Computed values

polar orthorhombic HfO2 whose cation sites are 3.12% Al and 3.12% Y, with 1.56% of the O sites vacant to compensate, zero stress, one Hf30AlYO63 special quasirandom structure (SQS) by HSE06 (remark: not checked against measurements) -> bulk modulus (Voigt–Reuss–Hill average) 200 GPa, Hill-averaged shear modulus 105 GPa